First-principles data

crystal & case & functional & density of states N(E) averaged over approximately EF ± 0.4 eV [states/eV per atom] \\
\hline
Ge-I & S_Ge defect, 1 out of 54 & GFN1-xTB (tight binding) & 0.113 \\